Simulation summary

## third intermediate in the aqueous oxidation of the Al-P bond of Al(OH)2(H2O)-PH2 (a cluster model of AlP) by H2O2, 3 further explicit waters, etchant at 1 mol/L, multistep oxidation; at this point: with the bond whole and a new group other than water on the metal
B3LYP-D4/C-PCM results
distance between the central Al and the leaving P: 2.808 Å